When La8PdAs3Te4 (R-3m) is calculated with r2SCAN+rVV10, the plasma frequency is 1.92 eV, the rms Fermi velocity is 3.14 ×10⁵ m/s, the resistivity times mean free path is 48.3 ×10⁻¹⁶ Ω m², the lowest plasma frequency is 1.86 eV, the highest plasma frequency is 2.02 eV and the resistivity times mean free path along best axis is 43.3 ×10⁻¹⁶ Ω m².

We ran DFT-r2SCAN on CoIrZnGa (F-43m) and found that its plasma frequency is 5.17 eV, its rms Fermi velocity is 7.70 ×10⁵ m/s and its resistivity times mean free path is 14.4 ×10⁻¹⁶ Ω m².

We ran DFT-r2SCAN on Sr2Au3In (Fmmm) and found that its plasma frequency is 4.34 eV, its rms Fermi velocity is 5.44 ×10⁵ m/s, its resistivity times mean free path is 17.0 ×10⁻¹⁶ Ω m², its lowest plasma frequency is 3.81 eV, its highest plasma frequency is 4.76 eV and its resistivity times mean free path along best axis is 14.2 ×10⁻¹⁶ Ω m².

When HfFeIrSn (F-43m) is calculated with DFT-r2SCAN, the plasma frequency is 3.02 eV, the rms Fermi velocity is 4.12 ×10⁵ m/s and the resistivity times mean free path is 22.8 ×10⁻¹⁶ Ω m².

We ran DFT-r2SCAN on Sm3Ir (Pnma) and found that its plasma frequency is 1.89 eV, its rms Fermi velocity is 2.04 ×10⁵ m/s, its resistivity times mean free path is 30.3 ×10⁻¹⁶ Ω m², its lowest plasma frequency is 1.88 eV, its highest plasma frequency is 1.90 eV and its resistivity times mean free path along best axis is 29.8 ×10⁻¹⁶ Ω m².

We ran DFT-r2SCAN on PdZn3 (I4/mmm) and found that its plasma frequency is 7.15 eV, its rms Fermi velocity is 11.5 ×10⁵ m/s, its resistivity times mean free path is 11.3 ×10⁻¹⁶ Ω m², its lowest plasma frequency is 5.47 eV, its highest plasma frequency is 7.86 eV and its resistivity times mean free path along best axis is 9.59 ×10⁻¹⁶ Ω m².

We ran DFT-r2SCAN on Mg3RhAu (Cmcm) and found that its plasma frequency is 5.74 eV, its rms Fermi velocity is 7.81 ×10⁵ m/s, its resistivity times mean free path is 12.1 ×10⁻¹⁶ Ω m², its lowest plasma frequency is 4.49 eV, its highest plasma frequency is 6.29 eV and its resistivity times mean free path along best axis is 9.74 ×10⁻¹⁶ Ω m².

When Y6ZnTe3S2 (C2/m) is calculated with r2SCAN+rVV10, the plasma frequency is 2.95 eV, the rms Fermi velocity is 4.88 ×10⁵ m/s, the resistivity times mean free path is 28.5 ×10⁻¹⁶ Ω m², the lowest plasma frequency is 2.10 eV, the highest plasma frequency is 3.37 eV and the resistivity times mean free path along best axis is 21.9 ×10⁻¹⁶ Ω m².

When La2Au3Si (Fmmm) is calculated with DFT-r2SCAN, the plasma frequency is 2.96 eV, the rms Fermi velocity is 3.72 ×10⁵ m/s, the resistivity times mean free path is 24.6 ×10⁻¹⁶ Ω m², the lowest plasma frequency is 2.50 eV, the highest plasma frequency is 3.20 eV and the resistivity times mean free path along best axis is 22.3 ×10⁻¹⁶ Ω m².

When LaYIr4 (F-43m) is calculated with DFT-r2SCAN, the plasma frequency is 2.28 eV, the rms Fermi velocity is 3.03 ×10⁵ m/s and the resistivity times mean free path is 31.8 ×10⁻¹⁶ Ω m².

We ran DFT-r2SCAN on SrPd2SiP (I4mm) and found that its plasma frequency is 4.44 eV, its rms Fermi velocity is 5.80 ×10⁵ m/s, its resistivity times mean free path is 14.7 ×10⁻¹⁶ Ω m², its lowest plasma frequency is 3.94 eV, its highest plasma frequency is 5.30 eV and its resistivity times mean free path along best axis is 10.9 ×10⁻¹⁶ Ω m².

We ran DFT-r2SCAN on Ni2RuInC (P4/mmm) and found that its plasma frequency is 3.44 eV, its rms Fermi velocity is 3.41 ×10⁵ m/s, its resistivity times mean free path is 15.3 ×10⁻¹⁶ Ω m², its lowest plasma frequency is 3.09 eV, its highest plasma frequency is 4.07 eV and its resistivity times mean free path along best axis is 10.7 ×10⁻¹⁶ Ω m².